We ran r2SCAN meta-GGA on an O atom (bonded to 1 In, 1 Ga and 1 Zn; 3.05 Å from the defect) at an O vacancy holding one H (charge +1; as H on metal; the missing O was bonded to 2 Ga and 1 Zn; nearest metals Ga at 1.8 Å, Zn at 2.0 Å, Ga at 2.8 Å, In at 2.9 Å and In at 3.4 Å) in amorphous InGaZnO4 (remark: not checked against measurements; a learned potential made the glass; includes a lasting rearrangement of the glass; without the cell's charged background, about 0.2 eV higher per unit of positive charge; with the core hole its sign may differ) and found that its initial-state O 1s binding energy relative to the average for oxygen in the defect-free film is 0.38 eV and its initial-state ΔBE(O 1s) vs. the same atom without the defect is -0.01 eV.